{"formula": "Ti2WNi", "sg": "P4/mmm", "case": "neutral Ni on the Ti site (Ni_Ti), 32-atom supercell, referenced to the pure elements", "xc": "r2SCAN", "energy of formation [eV]": 0.97}